r2SCAN gives CrMo2W (#216) (ε_biax = -2.25% in the (001) plane, all other strains zero) a lowest optical phonon at the zone centre (negative if imaginary) of 193.4 cm⁻¹.